| formula | space group | system | functional | remark | result |
|---|---|---|---|---|---|
| GaSnSe3 | P-31m | - | HISS | - | calculated bandgap energy 0.8 eV |
| HfTeSe | C2/m | +1.5% biaxial strain in the (100) plane | optB88-vdW | - | strain energy Es 4.165 meV atom⁻¹; avg. in-plane stress (+ = tension) 1.634 GPa |
| Sr2LaFeO6 | Fm-3m | - | BLYP | not the ground state | magnetic moment per atom 0.3 Bohr magnetons per atom |
| ScAl3N4 | P3m1 | -2% biaxial strain in the (0001) plane | r²SCAN | - | unit-cell edge length a 3.131 Å; length of lattice vector c 10.43 Å; ρ_calc 3.413 g/cm³; average distance from each atom to its closest neighbor 1.906 Å; shortest center-to-vertex distance in the N coordination polyhedron 1.880 Å; d_max from N to its first coordination shell 2.157 Å |
| CoPtCu | P4/nmm | - | r²SCAN | - | magnetic moment per atom 0.7 Bohr magnetons per atom |
| Mg2PbGeAs4 | I-4 | - | GGA-PBEsol | doubtful: the gap is so narrow that the bands may be inverted | harmonic mean of the directional hole effective masses 0.087 m_e |
| AgBTeSe | I212121 | - | DFT-LDA | - | maximum phonon frequency at Γ (simulation cell) 573.1 cm^-1 |
| Cu7Si | Fm-3m | -0.5% uniaxial strain along [110] | GFN1-xTB (tight binding) | without LO-TO splitting | highest phonon wavenumber at q = 0 (without LO–TO splitting) 168 cm^-1 |
| antiperovskite Ca3SnO | Pm-3m | -1.5% uniaxial strain along [111] | rev-vdW-DF2 | without LO-TO splitting | highest phonon wavenumber at q = 0 (without LO–TO splitting) 337 cm^-1 |
| anti-CdI2-type Ti2O | - | - | GGA-PBEsol | without LO-TO splitting | highest phonon wavenumber at q = 0 (without LO–TO splitting) 506 cm^-1 |
| CH4 | I-43m | at 2 GPa | PET-OMat-S+D3(BJ) (machine-learned potential) | - | cell volume per atom 7 Å³/atom |
| Al5N2As3 | Imm2 | - | DFT-LDA | - | electronic density of states near the Fermi level (within about 0.2 eV) 0.055 states/eV per atom |
| PbCdSn2Se4 | P2/m | +1.5% uniaxial strain along [100] | GAM | without LO-TO splitting | highest phonon wavenumber at q = 0 (without LO–TO splitting) 137 cm^-1 |
| PbGe7 | R3 | - | GGA-PBEsol | - | formation energy from the elements 0.2 eV per atom |
| In3Al2P3Sb2 | R3m | - | GGA-PBEsol | - | lowest optical phonon frequency at Γ (imaginary shown as negative) 28.40 cm^-1 |
| InSn2Sb | R3m | - | GGA-PBEsol | - | ρλ perpendicular to the c-axis 12.33 10⁻¹⁶ Ω m²; product of resistivity and electron mean free path along the c direction 8.166 10⁻¹⁶ Ω m² |
| LaNiCuSi2 | I-4m2 | - | DFT-LDA | - | cell volume per atom 16 Å³/atom |
| VP2 | C2/m | - | HSE | doubtful: it includes the strain energy of another functional's geometry | formation energy from the elements -0.7 eV per atom |
| InGa2NSb2 | Cm | - | r²SCAN | - | electronic density of states near the Fermi level (within about 0.2 eV) 0.140 states/eV per atom |
| Ga2SSe2 | I41md | - | r²SCAN | - | harmonic mean of the directional hole effective masses 0.450 m_e |
| AuSiAs | R3m | - | PET-OMat-S (machine-learned potential) | - | arithmetic mean of the Voigt and Reuss shear moduli 26.66 GPa; polycrystalline Young's modulus (Hill) 69.42 GPa; C11 83.69 GPa; C12 20.51 GPa; C13 32.13 GPa; C33 260.4 GPa |
| ferroelectric LiTaO3 | R3c | at 15 GPa | r²SCAN | without LO-TO splitting | highest phonon wavenumber at q = 0 (without LO–TO splitting) 959 cm^-1 |
| Mg2SSe | P-4m2 | - | TM | - | cell volume per atom 24 Å³/atom |
| Hf2ZrSSe5 | Cm | +1% biaxial strain in the (001) plane | HSE06+D3 | - | calculated bandgap energy 1.3 eV |
| CsLiCdF6 | P312 | - | HSE | - | cell volume per atom 19 Å³/atom |
| Zr4C3O | Cmmm | on the lattice of Ti4C3O | HSE | - | calculated bandgap energy 0.0 eV |
| TiNb2N3 | Cm | - | r²SCAN | - | average Ti-site bond length (6 nearest neighbors) 2.194 Å |
| In4PAsSb2 | Pmm2 | -0.5% biaxial strain in the (001) plane | r²SCAN | - | cell volume per atom 31 Å³/atom |
| V5Zn | Cmmm | on the lattice of V5Au | r²SCAN | - | lowest optical phonon frequency at Γ (imaginary shown as negative) 122.7 cm^-1 |
| Sn3C3Pb2 | R3m | - | rev-vdW-DF2 | - | electronic density of states near the Fermi level (within about 0.4 eV) 0.309 states/eV per atom |
| In2GaAsBi2 | I-4m2 | - | r²SCAN | - | ρ_calc 6.671 g/cm³; average distance from each atom to its closest neighbor 2.722 Å; unit-cell edge length a 4.522 Å; length of lattice vector c 19.29 Å; average Bi-site bond length (4 nearest neighbors) 2.817 Å |
| LaPdGaSi | R3m | - | GGA-PBEsol | - | electronic density of states near the Fermi level (within about 0.2 eV) 0.452 states/eV per atom; mean magnitude of the group velocity on the Fermi surface 5.039 10⁵ m/s; arithmetic mean of the Voigt and Reuss shear moduli 44.09 GPa; polycrystalline Young's modulus (Hill) 115.3 GPa; C11 187.2 GPa; C12 88.73 GPa |